DFT results

Within DFT-r2SCAN, triclinic TaBi$_3$O$_7$ (P$\bar{1}$) is found to have an elastic stiffness constant C$_{44}$ of 52.2 GPa, an elastic stiffness constant C$_{55}$ of 68.0 GPa, an elastic stiffness constant C$_{66}$ of 36.7 GPa, an elastic stiffness constant C$_{14}$ of 5.4 GPa, an elastic stiffness constant C$_{15}$ of -1.7 GPa and an elastic stiffness constant C$_{16}$ of -13.7 GPa.
Within DFT-r2SCAN, hexagonal Co$_6$HfAs$_4$ (P$\bar{6}$m2) is found to have a Hf 5d contribution to N(E$_F$) in states per eV per Hf atom of 0.29, a Co 3d contribution to N(E$_F$) in states per eV per Co atom of 0.41, an As 4s contribution to N(E$_F$) in states per eV per As atom of 0.026 and an As 4p contribution to N(E$_F$) in states per eV per As atom of 0.14.
Within DFT-r2SCAN, rhombohedral Co$_6$Nb$_2$Ta$_5$ (R$\bar{3}$m) is found to have a Fermi-level density of states g(E$_F$) in the presence of SOC of 0.90 per eV per atom and an atomisation energy per atom including spin-orbit effects of 6.15 eV/atom.
hexagonal FeTmO$_3$ (P6$_3$cm) was studied in r2SCAN+U, where its avg. Bader vol. (Tm) equals 11.8 Å3, its avg. Bader vol. (Fe) equals 8.9 Å3 and its avg. Bader vol. (O) equals 13.2 Å3.
Within DFT-r2SCAN, 6H-perovskite Ir$_2$Ba$_3$LiO$_9$ is found to have a band-gap shift per unit pressure of 4.6 meV/GPa, a calculated dE_g/d ln V of -0.41 eV, a calculated direct-gap volume deformation potential a$_V$ of 0.08 eV, a d ln μ/d ln V of the magnetic moment μ of 0.31 and a modulus of hydrostatic compression of 89.1 GPa.
rhombohedral CoCuTe$_6$ (R$\bar{3}$) was studied in DFT-r2SCAN, where its theoretical density equals 7.45 g cm⁻³.
Within r2SCAN+U+rVV10, trigonal MoCaTlCl$_6$ (P$\bar{3}$1c) is found to have a density of states effective mass for electrons of 5.7 m_e, an effective density of states at the conduction band edge at 300 K of 3.4e+20 cm^-3, a splitting between the lowest CB and the next like-spin CB of 0.07 eV, a hole eff. mass of 6.3 m_e, a DOS effective mass m*$_{DOS}$ (holes) of 7.3 m_e and an effective valence band density of states (300 K) of 5e+20 cm^-3.
SrFe3O(PO4)3 (P21/m) was studied in r2SCAN+U, where its density of states effective mass for electrons equals 5.4 m_e, its effective density of states at the conduction band edge at 300 K equals 3.1e+20 cm^-3, its splitting between the lowest CB and the next like-spin CB equals 0.02 eV, its exchange splitting between the conduction band minima of the two spin channels equals 0.65 eV, its hole eff. mass equals 3.6 m_e and its DOS effective mass m*$_{DOS}$ (holes) equals 3.1 m_e.